compound  symmetry  system  method  remark  result
a Ge dangling bond (backed by two Si and one Ge) near the interface of SiO2 on relaxed Si0.5Ge0.5(001)  -  1.4 Å into the Si0.5Ge0.5 from interface 1, total charge 0, reaction: Ge-Cl + H2O → Ge-OH + HCl  r²SCAN + harmonic transition-state theory  one path at one site in one model; an end point may not be fully relaxed; more than one step, with one saddle converged; only H's modes are counted; no tunnelling; not checked against measurements  hydrogen/deuterium rate ratio of the forward reaction at 125 °C 3.0; hydrogen/deuterium rate ratio of the forward reaction at 400 °C 2.1
an NbOI2-type monolayer of TaOCl2  -  in a form with no polar shift, on the polar form's lattice  r²SCAN+rVV10  not checked against measurements; it has no polar well  E_rel (reference: polar structure) 0.0 meV per 8-atom cell
HI* on (CH3)3CN-precovered Mo(110), 2.9 (CH3)3CN nm⁻²  -  simulation cell of 1.75 nm² in the surface plane  rev-vdW-DF2  -  minimum adsorbate–surface I–Mo distance 2.84 Å; d(I–H) in the adsorbate 1.81 Å
β-gallium sesquioxide  C2/m  Be-on-Ga substitution, charge 0, spin 1/2, on the Ga site with 4 O at a mean 1.84 Å, about Cs symmetry, nucleus: Ga with 4 O at 1.82 to 1.86 Å, 3.24 Å from the atom with the most spin  DD-PBE0 on HSE06 geometries  -  ⁶⁹Ga nuclear quadrupole coupling eQV_zz/h -16.1 MHz; local spin population from Voronoi analysis -0.001 electrons
amorphous-phase AlF3  -  ligand transfer F* + Zn(C2H5)2 → C2H5* + ZnF(C2H5), which hands C2H5 to a top Al atom (originally bonded to 5 F), lateral cell area of 1.39 nm²  ωB97M-V//r²SCAN+rVV10  r2SCAN+rVV10 missed its lab check on barriers; a lower path may exist; a more strongly bound state lies off this path; one site of one small amorphous model; the barrier may be largely the molecule's release from another site; the saddle may be that of another motion  maximum energy climb along the path through desorption, from any state to a later one 1.64 eV
the gas-phase ligand exchange SnH(CH3)3 + AlH3 → SnH2(CH3)2 + AlH2(CH3)  -  -  PW6B95-D3(BJ)//ωB97X-D3(BJ)  not checked against measurements  reaction enthalpy ΔHr (298 K) -21.5 kJ mol⁻¹
MoN (molybdenum mononitride)  Pnma  Cr-on-Mo substitution  RPBE on r²SCAN geometries  not checked against measurements; the perfect host can distort, which makes this less sure  Cr impurity formation energy, referenced to bulk Cr and bulk Mo 0.08 eV
reaction Al(N(CH3)2)(dmap)* → Al(N(CH3)2)* + dmap* on Al/Cu-terminated η2-CuAl(001) (axes b < c < a)  -  dmap: 1-dimethylamino-2-propoxide  rev-vdW-DF2  this method missed its lab check  forward barrier Ea,fwd, referenced to the adsorbed reactant 1.88 eV
β-Si3N4(0001) with respective NH2 and NH surface densities of 6.0 and 6.0 nm⁻²  -  reaction N-H* + InEt3 → N-InEt2* + C2H6 (first ligand exchange), periodic cell with a 1.50 nm² cross section  HSE06-D3(BJ)//r²SCAN+rVV10  not checked against measurements  E(pre-reaction complex) − E(surface) − E(gas-phase reactant) -1.32 eV; energy of the separated products relative to the separated reactants -1.05 eV; overall reaction energy at the most favourable site found (isolated reactants → isolated products) -1.49 eV; relative energy of the adsorbed product state before desorption (separated reactants = 0) -1.35 eV; gaseous product desorption energy 0.30 eV
bare CoSi2(111), ending in a Si-Co-Si trilayer  -  surface Co atom (bonded to 7 Si, and to Cl of the adsorbate; 0.5 Å below the adsorbate-free surface's top heavy atom; one of 2 alike) beside reacted SnCl4 (split into Cl2Sn (on Co and Si) and 2 × Cl (on Co and Si)), coverage 0.91 per nm²  PBEsol ΔSCF on r²SCAN+rVV10 geometries  its lab check passed, but had no case like this; its calibration, in a metal, may not carry over; other products may be lower  BE(Co 2p3/2) relative to the Fermi edge with single-line experimental calibration 778.39 eV
Mo-O bond breaking by H2O in the water-solvated MoO2(OH)-OMoO2OH cluster model of MoO3  -  microsolvated with 1 extra H2O, in neat H2O, hydrolysis mechanism  ωB97M-V/SMD//B3LYP-D4  this method missed its lab check; the metal has fewer neighbors than in many solids, so may react far more easily than its film; the metal may hold too few waters; ωB97M-V's barriers on metals are below measured ones; forms with a further bridge, which can be much lower, were left out  gas-phase electronic energy component of the Gibbs free energy of activation at 25 °C -5.5 kJ mol⁻¹; continuum solvation contribution to the Gibbs energy of activation at 25 °C 51.8 kJ mol⁻¹; ZPE correction to the activation free energy at 25 °C -12.0 kJ mol⁻¹; ΔH_therm contribution to ΔG‡(25 °C) -3.9 kJ mol⁻¹; activation entropy term −TΔS‡ at 25 °C 6.3 kJ mol⁻¹
amorphous phase of WO3  -  reaction W-O + H2S → W-SH + H-O of one molecule with one W-O bond, via the lowest-energy TS located among the bonds studied  r²SCAN on r²SCAN+rVV10 geometries  barely checked against measurements; a learned potential made the glass; its cells are open ones, with large voids; probably about 0.2 eV too low, to judge by coupled cluster on molecules; the search is unsure in glasses with a metal; the attacked bond doesn't fully break; includes the molecule's move from another atom, where it may react more easily  ΔE‡ relative to the molecule's lowest minimum beside the bond 0.54 eV
zinc-blende indium monophosphide  F-43m  Mn-on-In substitution, charge -1, spin 5/2, about Td symmetry, nucleus: In with 4 P at 2.55 to 2.56 Å, 8.35 Å from the atom with the most spin, mean of 12 alike  DFT-HSE06  the isotropic part lacks core polarization  ¹¹⁵In isotropic hyperfine constant 1.69 MHz; b(¹¹⁵In) (A∥ = a + 2b) 0.08 MHz
CoYGe2  Cmcm  -  r²SCAN + Boltzmann transport  this method missed its lab check  electron mean free path λ along a at 295 K, from the ρλ product and the phonon-limited resistivity 6.66 nm; electron mean free path λ along b at 295 K, from the ρλ product and the phonon-limited resistivity 6.10 nm; EMFP at 295 K, ∥ c (ρλ product / phonon-limited resistivity) 6.68 nm; λe along a (current-weighted, T = 295 K) 7.04 nm; current-weighted average electronic mean free path in the b direction at 295 K 6.47 nm; current-weighted average electronic mean free path in the c direction at 295 K 6.85 nm
Si(100)-(2×1), with one OH and one H on each dimer, and every OH on the same side of the row  -  Sn atom (in C6H18N3Sn; bonded to 3 N, and to O of the surface) of the adsorbed product of the step O-H* + Sn(NMe2)4 → O-Sn(NMe2)3* + HNMe2, coverage 0.85 per nm²  HSE06 ΔSCF on r²SCAN+rVV10 geometries  its lab check passed, but had no case like this; the surface is metastable, as it has a lower form; its calibration, in a metal, may not carry over; the product may have lower forms; less sure, as electrons probably drifted into a level that the hole pulls down  Sn 3d5/2 core-level binding energy (CLBE, from the surface's pre-adsorption vacuum level, aligned to one measured peak) 491.56 eV
Ag diffusion in bulk hcp Ru  -  -  DFT-PBEsol  the same calculation in r2SCAN missed its lab check  activation energy for migration of the Ag–vacancy pair on Ru sites 2.45 eV
HfZrO4 (hafnium zirconate)  Pc  La-on-Zr substitution neighboring a Si-on-Hf substitution, polar orthorhombic phase, Hf and Zr in alternate (001) planes, charge 0, spin 1/2, about C1 symmetry, nucleus: Si with 4 O at 1.66 to 1.70 Å, part of the defect, 2.81 Å from the atom with the most spin  r²SCAN on HSE06 geometries  a lower, rearranged state exists  local spin population from Voronoi analysis -0.002 electrons
alpha-aluminum(III) oxide  R-3c  Li-on-Al substitution, spin magnetic moments of 1 and 0 μB in charge states +1 and 0, respectively  DD-r²SCAN  -  mass-weighted atomic displacement between the relaxed +1 and 0 charge states 1.65 amu^½ Å; largest atomic displacement between the +1 and 0 charge states 0.16 Å
bare Co(0001)  -  surface Co atom (bonded to 9 Co, and to W of the adsorbate; 0.1 Å below the adsorbate-free surface's top heavy atom) beside the adsorbed product of the step WF6 → WF5* + F*, coverage 1.19 per nm²  r²SCAN on r²SCAN+rVV10 geometries  the product may have lower forms  Bader atomic charge q(Co) in the electronic ground state -0.31 e; final-state Bader charge of Co, including the core-hole charge -0.34 e; site-resolved Co spin moment in the electronic ground state 1.17 μ_B; local spin moment of Co in the presence of the core hole 0.23 μ_B
gaseous Ge(hmds)(OH)  -  name: (bis(trimethylsilyl)amido)(hydroxo)germanium  binary-encounter-Bethe (BEB) theory on Hartree-Fock orbitals with an ωB97M-V threshold  not checked against measurements  kiz (Maxwellian, Te = 2 eV) 6.4e-16 m³/s; kiz (Maxwellian, Te = 3 eV) 5.4e-15 m³/s; kiz (Maxwellian, Te = 5 eV) 3.7e-14 m³/s; kiz (Maxwellian, Te = 10 eV) 2e-13 m³/s
amorphous In-Ga-Zn oxide (In:Ga:Zn = 10:1:1)  -  O atom (bonded to 3 In and 1 Ga; to 2 In and 1 Ga without the defect; 2.65 Å from the defect) at interstitial H (charge -1; as a hydroxyl; nearest metals Ga at 2.4 Å, In at 2.6 Å, In at 2.7 Å, In at 2.7 Å and In at 3.2 Å)  LAK on r²SCAN geometries  such values missed their lab check; a learned potential made the glass; metals trap two of the electrons, and in HSE06 such forms are almost never as stable as charge +1; includes a lasting rearrangement of the glass  oxygen-17 quadrupolar coupling C_Q 2.77 MHz
oxygen vacancy near the interface between Al2O3 and In-terminated InAs(001)  -  4.5 Å into the amorphous Al2O3 from interface 2, the lower cation-terminated (001) face of InAs against Al2O3, at a site bonded to 3 Al, Fermi level at the VBM of InAs, against O2 molecules  HISS  one site in one model; not checked against measurements  formation energy (q = +1) 5.74 eV; formation energy (q = 0) 6.33 eV
bulk ZnSe (F-43m) in which I substitutes for 6.25% of the Se (N_I = 1.4×10²¹ cm⁻³)  -  periodically repeated neutral dopants, lattice constants fixed at the undoped r2SCAN values, no SOC  TASK on r²SCAN geometries  not checked against measurements; the sampled k-points may miss some valleys  Fermi energy above the conduction band edge for jellium doping of the pure host to the same electron density 1.226 eV
wurtzite aluminium nitride  -  aluminum–nitrogen divacancy, total magnetization (μB): 1 for q = +3, 0 for q = +2, metastable minimum for q = +2  DD-r²SCAN  the spin is unsure; may be a broken-symmetry spin state  (3+/2+) thermodynamic transition level above the valence band edge 1.04 eV; (3+/2+) thermodynamic transition level below the conduction band edge 5.61 eV
freestanding ZrO2 membrane with (101) faces and 8 cation layers, derived from the polar oIII polymorph (Pca2_1)  -  polar axis along c, under +1.5% biaxial strain, clean surfaces  r²SCAN+rVV10  not checked against measurements; it may have no barrier to the lower form; only metastable  cation-plane spacing d(7–8), numbered inwards from the face at the positive end of the polarisation 1.676 Å
LaF3(0001)  -  ligand transfer F* + TiCl4 → Cl* + TiFCl3, which hands Cl to a top La atom (originally bonded to 9 F; already with 2 Cl in place of as many F), lateral cell area of 1.33 nm²  transition-state theory on ωB97M-V//r²SCAN+rVV10  r2SCAN+rVV10 missed its lab check on barriers; a higher saddle may lie on the way; other bonds change too; the products lie above the transition state  log10(k/s⁻¹) from the adsorbed state at 150 °C 9.9; log10(k/s⁻¹) from the adsorbed state at 250 °C 10.5; log10(k/s⁻¹) from the adsorbed state at 350 °C 10.9
amorphous indium gallium zinc oxide with an atomic ratio of In:Ga:Zn = 1:1:4  -  Zn atom (bonded to 4 O; 3.88 Å from the defect) at interstitial H (charge +1; as a hydroxyl; nearest metals Zn at 2.4 Å, Ga at 2.4 Å, Zn at 2.6 Å, In at 2.7 Å and Ga at 2.8 Å)  DFT-r2SCAN  not checked against measurements; a learned potential made the glass; includes a lasting rearrangement of the glass; without the cell's charged background, about 0.2 eV higher per unit of positive charge; with the core hole its sign may differ  initial-state zinc 1s core-electron binding energy minus its mean value in the film without defects 0.08 eV; initial-state chemical shift of the Zn 1s XPS binding energy from the same atom's defect-free value 0.03 eV
α-cristobalite SiO2(101) with 4.9 single silanols per nm²  -  band of the C-C stretch of CH bonded to two C and Hf (mixed with the rock of CH3 bonded to N; the lower in wavenumber of 2 such; one mode per cell) at the reacting site before the step O-Hf(C5H5)(NMe2)2* → O-HfH(C5H5)(NMe2)* + MeN=CH2 (earlier: HfCp(NMe2)3 binds at O-H and loses NMe2 as HNMe2), 1.6 nm² cell  DFT-PBEsol  such values missed their lab check in r2SCAN+rVV10  ω_harm 1135 1/cm
reaction C2H4* → 2 CH2* on Al-terminated D023-ZrAl3(110)  -  -  optB88-vdW//rev-vdW-DF2  the same calculation in rev-vdW-DF2 missed its lab check  forward barrier Ea,fwd, referenced to the adsorbed reactant 1.71 eV; transition-state energy referenced to the vapor-phase reactant 0.64 eV
clean Cu(111) surface after addition of 6.1 O/nm²  -  recoil ejection of Cu from the surface, outward kick perpendicular to the surface on the Cu atom (9 Cu-Cu plus 1 Cu-O surface bonds, 1.13 Å below the top atom), 0.66 nm² supercell at 0 K, one trajectory after 7.139 eV recoil  r²SCAN molecular dynamics  -  surface-normal KE of Cu (t = 98.34 fs) 1.81 eV; surface-normal KE of Cu (t = 122.34 fs) 0.89 eV; surface-normal KE of Cu (t = 158.34 fs) 0.55 eV
silicon vacancy (V_Si) in the vicinity of the Si(001)-HfO2 interface  -  3.1 Å beneath the top (001) surface of Si in contact with HfO2, interface 1  DFT-r2SCAN  one site in one model; includes a wider rearrangement of the stack; the carrier is trapped on other atoms nearby; its rebonding leaves an atom further out short of a bond; the same calculation in HSE06 missed its lab check  defect level (+2/+1) above EV of silicon 0.38 eV
hydroxylated rutile SnO2(110) with 4.7 terminal OH and 4.7 bridging OH per nm²  -  reaction O-ZnCl* + H2O → O-Zn(OH)* + HCl (co-reactant's ligand exchange; following O-H* + ZnCl2 → O-ZnCl* + HCl; the grafted Zn is bonded to one O and one OH of the surface), 1.29 nm² slab cell  ωB97M-V//r²SCAN+rVV10  not checked against measurements; sensitive to the slab's thickness  adsorption energy before reaction, E(adsorbed) − E(separated) -1.11 eV; reaction energy from separated reactants to separated products, best site found 1.11 eV